Calculated properties

amorphous InGaZnO4, Zn atom (bonded to 3 O; to 4 O without the defect; 1.66 Å from the defect) at an O vacancy (charge 0; the missing O was bonded to 1 Ga and 3 Zn; nearest metals Zn at 1.7 Å, Zn at 1.8 Å, Ga at 1.8 Å, Zn at 2.6 Å and In at 3.4 Å); r2SCAN (remark: such values missed their lab check; a learned potential made the glass); C_Q (e²qQ/h) of ⁶⁷Zn: 16.4 MHz; quadrupolar asymmetry parameter η$_{Q}$: 0.38